Computed values

hydroxylated α-cristobalite SiO₂(101) (single silanols, 4.9 OH/nm²), band of the antisymmetric C-H stretch of CH3 bonded to N (the higher in wavenumber of 2 such; 6 modes per cell) at the reacting site after the step La-O-H* + Hf(NMe2)4 → La-O-Hf(NMe2)3* + HNMe2 (earlier: LaCp3 binds at O-H and loses Cp as CpH, then H2O replaces the grafted group's Cp with OH, releasing CpH (twice)), lateral cell size 1.6 nm² | rev-vdW-DF2 (remark: not checked against measurements; other bonds also changed, which the equation doesn't show; the product may have lower forms) | integrated IR absorption intensity per cell, polarised along the surface normal: 16 km/mol
β-Si3N4(10-10) with 4.5 NH2 and 4.5 NH per nm², band of the Hf-Cl stretch of Cl bonded to Hf (the lower in wavenumber of 2 such; one mode per cell) at the reacting site after the step N-H* + HfCl4 → N-HfCl3* + HCl, 1.3 nm² cell | r²SCAN+rVV10 (remark: not checked against measurements; the product may have lower forms; less sure, as it couples to atoms that were held) | integrated IR absorption intensity per cell, polarised along the surface normal: 0.3 km/mol
clean Mo(110), band of the rock of NH2 bonded to two Mo (one mode per cell) at the reacting site after the step NH3 → NH2* + H* (NH3 dissociates at a bond to H), lateral cell size 1.1 nm² | r²SCAN+rVV10 (remark: not checked against measurements; the product may have lower forms) | integrated IR absorption intensity per cell, polarised along the surface normal: 0.0 km/mol
otherwise H-passivated (110) surface of Si, band of the bend of SiH bonded to Ge and two Si (2 modes per cell) at the reacting site before the step Br* + H* → HBr(g) (at two bonded surface atoms (Ge-Br and Ge-H)), lateral cell size 1.3 nm² | rev-vdW-DF2 (remark: not checked against measurements) | integrated IR absorption intensity per cell, polarised along the surface normal: 1.3 km/mol